Formula & System & Functional & Remark & Result \\
\hline
acetic acid adsorbed on α-cristobalite SiO2(101) with 4.9 single silanols per nm² & molecular adsorption, coverage 0.61 nm⁻² & HSE06-D3//r²SCAN+rVV10 & the same calculation in r2SCAN+rVV10 missed its lab check & adsorption energy (negative if bound) -0.90 eV \\
low-density non-crystalline InGaZnO$_{4}$ (mass density 4.75 g/cm³) & O atom (bonded to 2 In and 1 Zn; 3.75 Å from the defect) at an O vacancy holding one H (charge +1; as H on metal; the missing O was bonded to 1 Ga and 3 Zn; nearest metals Ga at 1.7 Å, Zn at 2.0 Å, Zn at 2.3 Å, Zn at 2.6 Å and Ga at 3.8 Å) & r2SCAN & such values missed their lab check; a learned potential made the glass & C_Q(¹⁷O) 4.90 MHz; asymmetry η$_{Q}$ of the quadrupole coupling tensor 0.35 \\